DFT results

crystal	symmetry	case	theory	remark	result
rhombohedral BiRuSc2O6	R3	-	PBE	-	DOS within ~0.2 eV of EF 0.490 states/eV per atom; spin polarization ratio near the Fermi energy -98.51 %; maximum site-projected spin moment 0.777 μ_B
TiVSi2	R-3m	-	LAK	-	DOS within ~0.2 eV of EF 0.679 states/eV per atom; average electron speed at the Fermi level 3.045 10⁵ m/s
Cu3CoSb2	P4mm	-	r2SCAN	doubtful	DOS within ~0.2 eV of EF 0.560 states/eV per atom
rock-salt ScN	-	+1.5% (001) biaxial strain	PBEsol	-	DOS within ~0.2 eV of EF 0.029 states/eV per atom; ΔE vs. the undeformed cell 6.835 meV per atom; half-trace of the in-plane stress tensor (compression negative) 6.539 GPa
rhombohedral TiNbCN	R3m	-	PBE	-	DOS within ~0.2 eV of EF 0.337 states/eV per atom; average electron speed at the Fermi level 6.472 10⁵ m/s
orthorhombic TaWMo2P4	Pmm2	-	PBE	-	DOS within ~0.2 eV of EF 0.381 states/eV per atom; VRH shear modulus G 134.6 GPa; modulus of elasticity (Hill average) 335.2 GPa; Poisson's ratio (Voigt–Reuss–Hill average) 0.245; longitudinal acoustic velocity (polycrystalline average) 6.486 km/s; shear sound speed (polycrystalline) 3.770 km/s
hexagonal Hg3Li	P6_3/mmc	-	PBE	-	DOS within ~0.2 eV of EF 0.294 states/eV per atom
trigonal WSnSe4	P3m1	-	r2SCAN+rVV10+SOC	-	DOS within ~0.2 eV of EF 0.285 states/eV per atom
GeSn	Fm-3m	-	rSCAN	-	DOS within ~0.2 eV of EF 0.514 states/eV per atom; average electron speed at the Fermi level 13.38 10⁵ m/s
trigonal Ta2Nb4C3	P-3m1	uniaxial strain ε = +0.75% along [1-100]	PBEsol	doubtful	DOS within ~0.2 eV of EF 0.350 states/eV per atom
alpha-Sr2VO4	I4/mmm	-	SCAN	-	DOS within ~0.2 eV of EF 0.300 states/eV per atom; spin polarization ratio near the Fermi energy 97.44 %; maximum site-projected spin moment 1.008 μ_B
monoclinic CoTiNi2Ge4	Pm	(100) biaxial strain, ε∥ = +3%, ε⊥ = 0	PBE	-	DOS within ~0.2 eV of EF 0.551 states/eV per atom; ΔE vs. the undeformed cell 16.84 meV per atom; half-trace of the in-plane stress tensor (compression negative) 5.649 GPa
eta-AuSn4	Ccce	-	PBE	-	DOS within ~0.2 eV of EF 0.479 states/eV per atom
tetragonal KLaCr2O6	P4/mmm	-	PBEsol	-	DOS within ~0.2 eV of EF 0.516 states/eV per atom; spin polarization ratio near the Fermi energy 99.38 %; maximum site-projected spin moment 1.908 μ_B
Nb6HgSn	Pm-3	-	revPBE	doubtful: the k-mesh, or the interpolation on it, may be too coarse	DOS within ~0.2 eV of EF 1.543 states/eV per atom
tetragonal Mn2PdZn	P4/mmm	-1.2% (001) biaxial strain	PBE	not the ground state	DOS within ~0.2 eV of EF 0.615 states/eV per atom; average electron speed at the Fermi level 4.198 10⁵ m/s; spin polarization ratio near the Fermi energy -41.11 %; maximum site-projected spin moment 3.635 μ_B; ΔE vs. the undeformed cell 0.766 meV per atom; half-trace of the in-plane stress tensor (compression negative) -0.648 GPa